First-principles data

Ag2PbSeTe2 (Cmc21) / PET-MAD-S 1.6 (machine-learned potential) / mean atomic volume: 33 Å^3/atom
Sr3BaSbBr5 (Imm2), biaxial ε_∥ = -2.4%, (010) plane / DFT-PBEsol (remark: without LO-TO splitting) / highest optical phonon frequency at Γ: 166 cm-1
Ba3P2O2Se6 (P-3m1), biaxial ε_∥ = -0.75%, (0001) plane / DFT-r2SCAN / unit cell dimension a: 7.221 Å / c-axis lattice parameter: 8.013 Å / ρ: 4.496 g/cm3 / nearest-neighbor distance averaged over all atoms: 2.139 Å / d_min(O–first shell): 1.515 Å / distance from oxygen to the furthest atom in its first coordination sphere: 1.515 Å
Zr2CN4 (P-3m1) / BEEF-vdW / formation energy from the elements: -1.1 eV/atom